DFT results

Formula	Space group	Theory	States at the Fermi level per eV per atom of its element (Y 4d)	States at the Fermi level per eV per atom of its element (Pt 5d)	States at the Fermi level per eV per atom of its element (Al 3p)
rhombohedral YPt3Al9	No. 155	r2SCAN	0.33	0.069	0.11